When Mg₂PdAl in #216 is calculated with revPBE, the formation energy is -0.4 eV per atom.

When antifluorite Rb2S in Fm-3m (-2% biaxial strain in the (001) plane) is calculated with MACE-MPA-0 (machine-learned potential), the strain energy Es is 3.767 meV atom⁻¹ and the average in-plane stress (σxx + σyy)/2 (tensile > 0) is -0.778 GPa.

When ReSSe in #186 is calculated with DFT (LDA), the average volume per atom is 17 Å3/atom.

When CuPt-ordered GaAlAs₂ ([11̄00] axis strained by +3%, remaining dimensions unchanged) is calculated with DFT-PBE, the softest optical mode frequency at q = 0 (negative if unstable) is 66.25 cm⁻¹.